Calculated properties

crystal, symmetry, functional, V_0 (MLIP-relaxed structure) [Å3/atom], MLFF-predicted E_form after MLFF relaxation [eV atom⁻¹], energy relative to competing phases from a machine-learning potential at its own optimized geometries [meV/atom]
Sc2Si, "Cmcm, #63", "the learned potential PET-MAD, at its own relaxed structure and not DFT's", 20.26, -0.682, 54
LaAlZrO5, "Pna2_1, #33", "the learned potential PET-MAD, at its own relaxed structure and not DFT's", 15.00, -3.478, 196